First-principles data

compound, symmetry, theory, lattice constant a [Å], lattice constant c [Å], density [g/cm³], mean distance to the nearest neighbour [Å]
AlOTi2, "P63/mmc, #194", r2SCAN, 2.893, 14.13, 4.498, 2.291